Simulation summary

Within HSE06, TlZnMoO$_4$(OH) in Pnma is found to have an E$_g$ (HSE06) of 3.94 eV.